{"formula": "HfNi₄Si₄Sr", "sg": "C2/m, #12", "case": "-3% biaxial strain in the (010) plane", "xc": "MACE-MPA-0 (machine-learned potential)", "volume [Å³/atom]": 14.5}
{"formula": "HfZrO4", "sg": "I-4m2", "xc": "rev-vdW-DF2", "lowest optical phonon at the zone centre (negative if imaginary) [cm⁻¹]": 119.7}
{"formula": "CuInS₂", "sg": "P6₃/mmc, #194", "xc": "GW (G0W0 from PBE)", "calculated band gap [eV]": 1.52, "experiment": "CuInS2 (chalcopyrite, I-42d): band gap = 1.5 eV (298 K)"}
{"formula": "C₈Co₅", "sg": "F4̄3m, #216", "xc": "optB88-vdW", "calculated band gap [eV]": 0.00}
{"formula": "rhombohedral graphite (C)", "sg": "R3̄m, #166", "xc": "DFT-LDA", "remark": "without LO-TO splitting", "top optical phonon [cm-1]": 1599, "experiment": "C (diamond, Fd-3m): highest zone-centre phonon = 1332 cm⁻¹ (single crystal, Raman)"}
{"formula": "CaAg2CrF7", "sg": "Ima2", "xc": "r2SCAN meta-GGA", "net moment [μB/atom]": 0.27}
{"formula": "tetragonal H₂Ti", "xc": "DFT (PBEsol)", "remark": "doubtful", "mean Fermi velocity [10⁵ m/s]": 2.405}
{"formula": "WMo2C3", "sg": "P-6m2", "case": "at 9 GPa", "xc": "r2SCAN meta-GGA", "remark": "without LO-TO splitting", "top optical phonon [cm-1]": 743}
{"formula": "K₂O₈RbV₃", "sg": "P3̄m1, #164", "xc": "PBE+U", "net moment [μB/atom]": 0.00}
{"formula": "PbS₂Sn", "sg": "P4/mmm, #123", "case": "on the lattice of PbSnSe2", "xc": "PET-OMat-S (machine-learned potential)", "shear modulus (Hill average) [GPa]": 22.69, "Young's modulus (Hill average) [GPa]": 56.00, "elastic constant C11 [GPa]": 63.80, "elastic constant C12 [GPa]": 27.03, "elastic constant C13 [GPa]": 14.37, "elastic constant C33 [GPa]": 76.50}
{"formula": "GeO₈Zr₃", "sg": "Pmmm, #47", "xc": "PBE0@PBE", "calculated band gap [eV]": 3.87}
{"formula": "Ge₂Pt₃Zn₃", "sg": "R3m, #160", "xc": "PW91", "remark": "doubtful: it includes the strain energy of another functional's geometry", "energy of formation [eV/atom]": -0.21}
{"formula": "InGaAl3P5", "sg": "Imm2", "case": "-2.4% biaxial strain in the (010) plane", "xc": "DFT (PBEsol)", "volume [Å³/atom]": 20.6}
{"formula": "AlGaIn₂S₆", "sg": "P6̄m2, #187", "xc": "DFT (PBE)", "bulk modulus [GPa]": 74}
{"formula": "BrCsI₅PbRb", "sg": "Imm2, #44", "xc": "PBE+SOC", "remark": "doubtful", "density of states within about 0.2 eV of the Fermi level [states/eV per atom]": 0.338}
{"formula": "SnGe", "sg": "F-43m", "xc": "DFT-LDA", "volume [Å³/atom]": 27.8}
{"formula": "GeSSeSn", "sg": "R3m, #160", "xc": "r2SCAN meta-GGA", "remark": "doubtful", "hole mass (harmonic mean over directions) [m_e]": 0.334}
{"formula": "Mo2STe3", "sg": "P3m1", "xc": "rSCAN", "remark": "doubtful: it includes the strain energy of another functional's geometry", "energy of formation [eV/atom]": -0.44}
{"formula": "Mo₂SSeTe₂", "sg": "P3m1, #156", "case": "+1% biaxial strain in the (0001) plane", "xc": "rev-vdW-DF2", "volume [Å³/atom]": 22.5}
{"formula": "SiC", "sg": "Cm", "xc": "r2SCAN meta-GGA", "density of states within about 0.2 eV of the Fermi level [states/eV per atom]": 0.133}
{"formula": "CuI", "case": "2D sheet, -1.5% uniaxial strain in its plane, at right angles to a shortest lattice vector", "xc": "HSEsol", "calculated smallest direct gap [eV]": 3.338}
{"formula": "ClHOZr", "sg": "Pmm2, #25", "case": "-1.6% biaxial strain in the (001) plane", "xc": "DFT (PBE)", "lattice constant a [Å]": 3.040, "lattice constant b [Å]": 3.273, "lattice constant c [Å]": 5.634, "density [g/cm³]": 4.256, "mean distance to the nearest neighbour [Å]": 1.693, "strain normal to the (001) plane [%]": 1.026}
{"formula": "Ge₄NbZr", "sg": "F222, #22", "xc": "PET-MAD-S 1.6 (machine-learned potential)", "remark": "without LO-TO splitting", "top optical phonon [cm-1]": 279}
{"formula": "α-AlAsO₄", "case": "+4.5% biaxial strain in the (0001) plane, other dimensions held", "xc": "SevenNet-l3i5+D3(BJ) (machine-learned potential)", "energy relative to the unstrained cell [meV/atom]": 11.78, "mean in-plane stress, positive in tension [GPa]": 2.791}